Within hybrid DFT (HSE06), CuNi₇N₂ [P4/mmm] is found to have a magnetic moment of 0.36 μB/atom. Tl2MnF4 [I4/mmm] (on the lattice of Cs2MnF4) was studied in DFT (r2SCAN), where its magnetic moment equals 0.71 μB/atom. Within HISS, Pd₃MnLa₂P₄ [P-4m2] (remark: not the ground state) is found to have a magnetic moment of 0.45 μB/atom. Fe₂AgSbTe₄ [Aem2] ((001) in-plane biaxial strain of +2.4%) was studied in DFT-LDA, where its magnetic moment equals 0.02 μB/atom. Pd4Co5 [I4/mmm] was studied in SOGGA, where its magnetic moment equals 1.15 μB/atom. Within hybrid DFT (HSE06), Ni₁₄CoFe [Amm2] is found to have a magnetic moment of 1.04 μB/atom. Fe₇Rh [Fm-3m] (using the RhNi₇ cell parameters) was studied in hybrid DFT (HSE06), where its magnetic moment equals 2.75 μB/atom. AgNi [Pmma] was studied in PBEsol+SOC, where its magnetic moment equals 0.12 μB/atom.